Computed values

| Formula | Case | Functional | Relative energy vs. the R3m polymorph [meV/atom] |
|---|---|---|---|
| wurtzite silicon carbide | initialized in the wurtzite phase | DFT (PBEsol) | 2.81 |